Simulation summary

Task: estimate the WC result for orthorhombic TaMo2(001) surface (space group Cmcm, no. 63) (t_film = 11.2 Å) (remark: doubtful).
Answer: density of states within about 0.2 eV of the Fermi energy 0.756 states/eV per atom

Q: What does DFT-PBEsol give for WC-type tantalum monocarbide (space group P-6m2, no. 187)?
A: The density of states within about 0.2 eV of the Fermi energy is 0.810 states/eV per atom and the Fermi-surface average of v_F is 3.758 10⁵ m/s.